{"formula": "BiSbTe3", "sg": "P2/m, No. 10", "case": "Ag substituting for Bi, an ordered alloy", "xc": "r2SCAN+rVV10", "shortest Ag–Te bond length, q = -2 [angstrom]": 2.74, "displacement of Ag from the lattice site in charge state -2 [angstrom]": 0.89}